Calculated properties

- Zr$_2$InAl [I4/mmm, tetragonal]: DFT (PBEsol) (remark: without LO-TO splitting) highest Γ-point phonon frequency 260 1/cm
- Cs$_2$AgCuBr$_6$ [I4/mmm, tetragonal], Ba incorporated on the Cs sublattice, 25% Ba substitution: TPSS (remark: doubtful: the moment doesn't fit the electron count, so bands are partly filled on this k-mesh) total spin moment per cell 1.556 Bohr magnetons, largest on-site spin moment 0.271 Bohr magnetons
- PbCO$_2$Cl [C2/m, monoclinic], (110) slab, film 8.3 angstroms in thickness: DFT (r2SCAN) electron affinity χ 3.32 eV
- L12 TiIr3 [Pm-3m], La substituting for Ti, 1 in 8: DFT-LDA (remark: doubtful: it includes the strain energy of another functional's geometry) energy of substitution 3.32 eV
- Cu$_5$In [Cmmm, orthorhombic], (100) slab, film 3.8 angstroms in thickness: hybrid DFT (HSE06) calculated energy gap 0.00 eV
- NbCo3Al2 [P4/mmm]: MACE-MPA-0 (machine-learned potential) C44 102.0 GPa, Poisson's ratio (Hill) 0.288, longitudinal wave velocity of the polycrystalline aggregate 6.631 km/s, transverse sound velocity v$_t$ of the polycrystalline aggregate 3.616 km/s, elastic-constant Debye temperature T$_D$ 516.2 K
- TaNi [P4/mmm, tetragonal], neutral C in an interstitial position, supercell of 32 atoms: hybrid DFT (HSE06) mean density of states in a window of roughly ±0.4 eV centred on E$_F$ 0.682 states/eV per atom
- 211 MAX phase Ta$_2$AlC, Mn incorporated on the Al sublattice, 25% Mn substitution: DFT (r2SCAN) mean density of states in a window of roughly ±0.4 eV centred on E$_F$ 0.344 states/eV per atom
- Au$_3$InGaSn [P2$_1$/m, monoclinic], neutral Sn vacancy, supercell of 24 atoms: HSEsol mean density of states in a window of roughly ±0.4 eV centred on E$_F$ 0.296 states/eV per atom
- WVO$_4$ [Pmn2$_1$, orthorhombic], (010) slab, film 9.4 angstroms in thickness: rev-vdW-DF2+U calculated energy gap 0.00 eV
- MoRh$_2$Co [Pmm2, orthorhombic]: hybrid DFT (HSE06) net magnetization 0.37 μB/atom
- MgIrCoAl [F-43m], (110) surface, 8.4 Å film: hybrid DFT (HSE06) (remark: doubtful: it includes the strain energy of another functional's geometry) surface energy γ 1.04 J/m^2